According to r2SCAN+rVV10, (1,3-cyclohexadiene)(methylcyclopentadienyl)iridium adsorbed on bare Cu(111) (0.88 nm² cell) has a shortest C–Cu distance between the molecule and the surface (C in the molecule, Cu in the surface) of 2.74 Å and an adsorbate net charge from Bader analysis of 0.03 e.